Calculated properties

Task: estimate the r2SCAN result for B at the (11-21)[1-100] symmetric tilt grain boundary of hcp Ru (one segregated atom for every 0.84 nm² of boundary) (remark: only its sign was checked against measurements; the host has moments that may be an artifact).
Answer: change in ideal work of separation per segregant atom, Rice-Wang thermodynamic model, segregant remaining at its as-fractured site (negative if embrittling) -1.27 eV and W_sep(segregated) − W_sep(clean), as-cleaved solute position -0.24 J/m2

Q: What does r2SCAN give for a boron-for-germanium substitution in zinc-blende SiGe (space group F-43m, #216) (ordered alloy, -1 charge state, Td symmetry)?
A: The mean bond length d_B–Si from the defect B to its 4 nearest Si atoms (64-atom host supercell, 1×1×1 k-mesh) is 2.101 Å and the total spin moment m_spin is 0 μB.

Q: What does r2SCAN give for an In atom (bonded to 6 O; 3.84 Å from the defect) at an O vacancy (charge 0; the missing O was bonded to 1 In and 2 Ga; nearest metals Ga at 1.6 Å, Ga at 1.9 Å, In at 2.0 Å, Ga at 3.2 Å and In at 3.2 Å) in amorphous In-Ga oxide (In:Ga = 3:1) (remark: such values missed their lab check, which had only other elements; a learned potential made the glass)?
A: The C_Q(¹¹⁵In) is -187 MHz and the electric field gradient asymmetry parameter is 0.78.

Q: What does r²SCAN+rVV10 give for the reaction MoO2Cl* + H2 → MoHO2* + HCl on amorphous HfO2 surface of 6.7 OH/nm² carrying the O-MoO2Cl* product of the MoO2Cl2 step O-H* + MoO2Cl2 → O-MoO2Cl* + HCl (slab cell with a surface area of 1.19 nm²) (remark: not checked against measurements; one patch of a glass that a learned potential made)?
A: The reaction energy between isolated reactants and isolated products is 1.24 eV.